DFT results

r2SCAN meta-GGA gives hexagonal SrPdAg4 (P-6m2) a unit cell dimension a of 5.625 Å and a unit cell dimension c of 4.560 Å.
optB88-vdW predicts that the (100) surface of Cu2Zn3 (Fdd2) (4.3 Å film) has a surface energy per unit area of 1.3 J/m^2.
BEEF-vdW gives a neutral native iron interstitial in orthorhombic FeCl4 (Cmmm) (30-atom supercell) (remark: doubtful: the moment doesn't fit the electron count, so bands are partly filled on this k-mesh) a computed electronic gap between occupied and empty levels of 0.000 eV.
AFQMC gives tetragonal NaAuC2 (P4/mmm) a cohesive energy (E_coh) of 4.715 eV atom⁻¹.
DFT (PBEsol) predicts that neutral antisite iron on the palladium sublattice (site 2 of 4) in tetragonal NbFe2Pd9 (P4/mmm) (48-atom supercell) (remark: not the ground state) has a density of states N(E) averaged over approximately EF ± 0.4 eV of 0.821 states/eV per atom, a spin polarization around the Fermi energy of -42.24 %, a total magnetic moment per cell of 37.78 Bohr magnetons and a largest single-site spin moment (m_max) of 3.404 Bohr magnetons.
DFT (PBEsol) gives the orthorhombic TiWB2(1 1 0) surface (Amm2) (t_film = 5.5 Å) a density of states N(E) averaged over approximately EF ± 0.2 eV of 0.546 states/eV per atom.
r2SCAN meta-GGA gives a neutral missing iridium atom in hexagonal LaIr3Zn2 (P6/mmm) (36-atom supercell) an average displacement of first-nearest-neighbor atoms away from the defect site of -0.007 Å and a displacement d_max of the most displaced host atom of 0.109 Å.
DFT (PBEsol) gives the trigonal MgLaAu2Zn2(10-10) surface (P-3m1) (t_film = 11.6 Å) a computed band-gap energy of 0.0 eV.